When rhombohedral SrAl2Sb2O7 in R32 is calculated with HSE06 hybrid DFT, the calculated Eg^dir is 4.71 eV.